DFT results

## ZrTe2O8 in C2/m, monoclinic
r2SCAN results
shear modulus μ: 75 GPa
Young's modulus of elasticity: 187 GPa